DFT results

crystal & symmetry & system & theory & remark & result & experiment \\
\hline
fluorite cadmium difluoride & - & (111) slab, slab thickness = 12.7 Å & HSE06@PBE & - & IP 9.97 eV & CdF2 (Fm-3m): ionisation energy 11.7 eV (photoemission threshold, UPS) \\
RuNiGe2 & Pmn2_1, no. 31 & (010) slab, slab thickness = 16.8 Å & r2SCAN & - & surface formation energy 2.44 J/m² & - \\
HgZn2Te3 & P3m1, no. 156 & (11-20) slab, slab thickness = 8.8 Å & PET-OMat-S+D3(BJ) (machine-learned potential) & - & surface formation energy 0.35 J/m² & - \\
TiNbO4 & Pnc2, no. 30 & (010) slab, slab thickness = 9.3 Å & r2SCAN & - & magnetic moment per atom 0.00 μB/atom & - \\
SnGe2N4 & P2_1/m, no. 11 & neutral Ge vacancy (site 1 of 2), vs. pure elements, 28 atoms/cell & PBEsol & - & formation energy 9.22 eV & - \\
Mo3CrN4 & P-6m2, no. 187 & - & PBE & doubtful & bulk elastic modulus 346 GPa & - \\
12R-plumbous iodide & - & nanosheet, layer count 3 & LDA & - & IP 6.40 eV & - \\
1T-stannic selenide & - & nanosheet, 1L & PBE+D3(BJ) & - & cleaving energy 0.37 J/m² & - \\
TaWSe4 & - & neutral Ta vacancy in a sheet, vs. pure elements, 36 atoms/cell & PBEsol & doubtful: it includes the strain energy of another functional's geometry & formation energy 5.65 eV & - \\
Ti2CSn MAX phase & - & Nb substituting for Ti, ε_biaxial = +1.6%, strain plane (0001) in the ordered-cell basis, doping level 1/16 & r2SCAN & - & near-Fermi-level density of states (DOS, window half-width ≈ 0.4 eV) 0.489 states/eV per atom & - \\
ordered Ge0.5Si0.5O2 & Pmn2_1, no. 31 & (100) slab, slab thickness = 8.4 Å & PBEsol & - & IP 6.89 eV & - \\
Si4Ge3C & P-43m, no. 215 & Al substituting for Si, on 1 of 16 sublattice sites & AM05 & doubtful: it includes the strain energy of another functional's geometry & ΔE_sub 0.17 eV & - \\
Pd12ZrGe2Si3 & P-6 & - & r2SCAN & - & crystal density 9.847 g/cm³; mean nearest-neighbor separation 2.497 Å; a-axis length 6.853 Å; unit cell dimension c 6.625 Å; average nearest-neighbor distance around Ge (CN = 9) 2.666 Å; average nearest-neighbor distance around Zr (CN = 9) 2.724 Å & - \\
Li2CdSnGe2 & R3m, no. 160 & (11-20) slab, slab thickness = 8.9 Å & PBEsol & - & mean nearest-neighbor separation 2.679 Å; vertical distance between the film's topmost and bottommost nuclei 7.418 Å; separation of the closest pair of atoms 2.638 Å & - \\
Mg6SiSnGe & Imm2 & - & PET-OMat-S (machine-learned potential) & - & vt (polycrystal) 3.350 km/s; θD from elastic constants 385.9 K & - \\
MnCoPtNi & Pmm2, no. 25 & - & PBEsol & - & a-axis length 2.642 Å; b lattice parameter 3.579 Å; unit cell dimension c 5.186 Å; crystal density 12.45 g/cm³; mean nearest-neighbor separation 2.474 Å; separation of the closest pair of atoms 2.426 Å & - \\